Simulation summary

With r²SCAN+rVV10, we obtain for Pb6WO6(BO3)2 (Cmcm) a n(B 2p) per atom summed over filled states of 1.0, an occupied B 2p band center relative to the valence band maximum of -5.13 eV, a n(O 2p) per atom summed over filled states of 4.9 and an occupied O 2p band center relative to the valence band maximum of -3.33 eV.
With r²SCAN, we obtain for SnPd₃Sc₂ (P3̄m1, trigonal) a shear modulus of 38.0 GPa, an E of 104 GPa, a Poisson's ratio (μ) of 0.37, a D_calc of 8.29 g/cc, a hydrostatic bulk modulus of 130 GPa and a universal anisotropy index A^U of 1.5.
With r²SCAN, we obtain for CaFe2Ga (Pmma) a distance between nearest iron atoms of 2.44 angstrom, a Fe–Ga nearest-neighbor distance of 2.51 angstrom and a Ca–Fe nearest-neighbor distance of 2.97 angstrom.
Calculations on C₁₃H₁₂N₂O₂ (P2₁, monoclinic) with r²SCAN+rVV10 yield an average Bader volume per C atom of 10.5 Å^3, an average Bader volume per H atom of 6.2 Å^3, an average Bader volume per O atom of 15.3 Å^3 and an average Bader volume per N atom of 9.8 Å^3.
With r²SCAN, we obtain for Co3Al (Pm-3m) a n(Co 3d) per atom summed over filled states of 7.8, a DOS-weighted average of E − E_F over occupied Co 3d states of -2.72 eV, a n(Al 3p) per atom summed over filled states of 2.5 and a DOS-weighted average of E − E_F over occupied Al 3p states of -4.43 eV.
With r²SCAN, we obtain for PtTa₆Sb (Pm3̄, cubic) a Ta 5d PDOS at E_F (states/eV/Ta atom) of 1.32, a Pt 5d PDOS at E_F (states/eV/Pt atom) of 0.68, a Sb 5s PDOS at E_F (states/eV/Sb atom) of 0.018 and a Sb 5p PDOS at E_F (states/eV/Sb atom) of 0.19.
With r²SCAN, we obtain for GaIn₅Y₆ (Cmmm, orthorhombic) a calculated band gap of 0.00 eV.
Calculations on EuBa₂O₃Br (P4/nmm, tetragonal) with r²SCAN shifted to the HSE06 gap yield a refractive index in the long-wavelength limit of 1.83, a high-frequency relative permittivity of 3.36, a real part of the complex refractive index at 589 nm of 1.86, a long-wavelength birefringence of 0.016, a birefringence value (Δn) at λ = 589 nm of 0.028 and a V-number of 37.